Simulation summary

CrTi2VC4 [C2/m] by DFT (r2SCAN) -> E_f -0.6 eV atom⁻¹
MoSiC2 [P-4m2] by DFT (PBEsol) -> E_f 0.4 eV atom⁻¹
Sr2TiZrO6 [Fm-3m] by DFT (PBEsol) -> E_f -3.3 eV atom⁻¹
LaCuTa2O7 [I-4m2] by DFT (PBE) -> E_f -2.6 eV atom⁻¹
GeSiCSn [R3m] by rev-vdW-DF2 -> E_f 0.2 eV atom⁻¹
SiC [Imm2] by DFT (PBE) -> E_f 0.4 eV atom⁻¹; vs measured: SiC (β, cubic, F-43m): formation enthalpy = -65.3 kJ/mol, or -0.338 eV/atom (298 K)
GeSn3O4 [P4mm] by PBE+rVV10L (remark: doubtful: it includes the strain energy of another functional's geometry) -> E_f -1.3 eV atom⁻¹
BiMoN3 [P4mm] by optB86b-vdW (remark: doubtful: it includes the strain energy of another functional's geometry) -> E_f 0.0 eV atom⁻¹
SrCaPb2O6 [I-42m] by MACE-MPA-0 (machine-learned potential) -> E_f -1.8 eV atom⁻¹
CoPt3Cu3 [Imm2] by DFT (PBE) (remark: doubtful: it includes the strain energy of another functional's geometry) -> E_f 0.1 eV atom⁻¹
LuTaO4 [Imm2] by DFT (r2SCAN) -> E_f -3.4 eV atom⁻¹
CaPbZr2O6 [P4/mmm] by DFT (PBEsol) -> E_f -2.9 eV atom⁻¹
HfSnZr2O6Te2 [Fmm2] by DFT (r2SCAN) -> E_f -2.5 eV atom⁻¹
TlGaPAs [R3m] by PET-OMAD-S (machine-learned potential) -> E_f 0.0 eV atom⁻¹
GaIn3As2Sb2 [P3m1] by DFT (r2SCAN) -> E_f -0.2 eV atom⁻¹
GeSc2Sb2Te7 [P-3m1] by DFT (PBE) (remark: doubtful: it includes the strain energy of another functional's geometry) -> E_f -0.6 eV atom⁻¹
HfTaTe4 [P2/m] by DFT (r2SCAN) (remark: doubtful: it includes the strain energy of another functional's geometry) -> E_f -0.7 eV atom⁻¹
LaYGa2S6 [P4/mmm] by DFT (PBE) (remark: doubtful: it includes the strain energy of another functional's geometry) -> E_f -0.9 eV atom⁻¹
MnSiN2 [Cm] by MACE-MPA-0 (machine-learned potential) -> E_f -0.6 eV atom⁻¹
TiCoSi [Pnma] by rVV10 -> E_f -0.7 eV atom⁻¹
CrAl3O6 [R3] by PBE+U -> E_f -3.1 eV atom⁻¹
Ti6Fe7Al16 [Immm] by DFT (PBE) -> E_f -0.4 eV atom⁻¹
PdPtS2 [Pmm2] by DFT (PBEsol) -> E_f -0.4 eV atom⁻¹
Cu6TaNbSe8 [P-42m] by PBE+rVV10L (remark: doubtful: it includes the strain energy of another functional's geometry) -> E_f -0.5 eV atom⁻¹